Simulation summary

- trigonal Bi3Sb3Se2Te7 (No. 156), Br_Te defect (site 7 of 7), 1 in 21: HSE06+D3(BJ) calculated maximum bandgap in the neighbourhood of the Fermi energy 0.660 eV, calculated gap between the highest occupied and lowest unoccupied levels 0.000 eV
- orthorhombic TiNi3Si4 (No. 26): r2SCAN heat of formation -0.44 eV atom⁻¹